## BeZnSe2 (I-42d), (110) surface, 3.9 Å film
PBEsol+D3(BJ) results
electron affinity (EA): 2.8 eV